Crystal; Symmetry; Case; Theory; Remark; Result
Pt2Si; I4/mmm; -; DFT-PBE; -; electronic DOS in a window of about ±0.4 eV centered on the Fermi energy 0.281 states/eV per atom
YRh2Si2; I4/mmm; Co substitutional on Rh, 1 in 10; DFT-r2SCAN; -; electronic DOS in a window of about ±0.4 eV centered on the Fermi energy 0.419 states/eV per atom
chromite (FeCr2O4); -; -; revPBE; doubtful; "electronic DOS in a window of about ±0.4 eV centered on the Fermi energy 0.414 states/eV per atom; spin polarisation in the vicinity of the Fermi level 94.34 %"
ScV2Ni2N5; Cmmm; -; DFT-PBE; -; electronic DOS in a window of about ±0.4 eV centered on the Fermi energy 0.629 states/eV per atom
In2Ga4P3Sb3; Pmm2; Sn substitutional on In, 1 in 4; DFT-PBEsol; doubtful; electronic DOS in a window of about ±0.4 eV centered on the Fermi energy 0.165 states/eV per atom
Sr2TiNbO6; I4/m; Ca substitutional on Sr, 1 in 6; SCAN; -; electronic DOS in a window of about ±0.4 eV centered on the Fermi energy 0.219 states/eV per atom
D023 ZrAl3; I4/mmm; Y substituting for Zr, 12.5% Y; rev-vdW-DF2; -; electronic DOS in a window of about ±0.4 eV centered on the Fermi energy 0.260 states/eV per atom
IrPt4; I4/m; -; rev-vdW-DF2; -; electronic DOS in a window of about ±0.4 eV centered on the Fermi energy 1.452 states/eV per atom
TaNbC2; R-3m; Sc substitutional on Ta, 1 in 8; DFT-r2SCAN; -; electronic DOS in a window of about ±0.4 eV centered on the Fermi energy 0.319 states/eV per atom
NiCuAl2; Cm; -; DFT-r2SCAN; -; electronic DOS in a window of about ±0.4 eV centered on the Fermi energy 0.236 states/eV per atom
TaSi3C4; P3m1; neutral C vacancy (site 1 of 4), 32-atom cell; DFT-r2SCAN; -; electronic DOS in a window of about ±0.4 eV centered on the Fermi energy 0.179 states/eV per atom
Ti2CSi; Pmm2; neutral Si vacancy, under +0.8% of biaxial strain in the (001) plane (on the ordered crystal's own axes), 32-atom cell; DFT (LDA); -; electronic DOS in a window of about ±0.4 eV centered on the Fermi energy 0.713 states/eV per atom